First-principles data

When V4C3 (C2/m, #12) is calculated with r2SCAN+SOC, the formation enthalpy is -0.59 eV/atom.
When Sc3AlN4 (Cmmm) is calculated with DFT (PBEsol), the formation enthalpy is -1.83 eV/atom.
We ran DFT (PBEsol) on CsLuRuH6 (F-43m, #216) and found that its formation enthalpy is -0.17 eV/atom.
When IrAgCuGa (F-43m, #216) is calculated with r2SCAN+rVV10+SOC, the formation enthalpy is -0.05 eV/atom.